Calculated properties

We ran r²SCAN+rVV10 on the 193Ir Mössbauer spectrum of La5IrSe4 in I4/mmm and found that its isomer shift (IS) at the Ir site relative to Ir metal is 3.50 mm/s.